Simulation summary

formula & symmetry & case & functional & result \\
\hline
Sr₃LaP₃ & P2₁3 & at 600 K & r2SCAN+rVV10 & lattice thermal conductivity 1.1 W/(m K); isotopically pure lattice thermal conductivity 1.1 W/(m K); lattice thermal conductivity in 100 nm grains 0.95 W/(m K); lattice thermal diffusivity 0.73 mm²/s; isochoric heat capacity 1.48 MJ/(m³ K); heat capacity weighted anharmonic linewidth percent of frequency 4.3 \\
SrZr₄(AsO₄)₆ & R3̄ & - & DFT-r2SCAN & highest polar longitudinal frequency 1024 cm-1 \\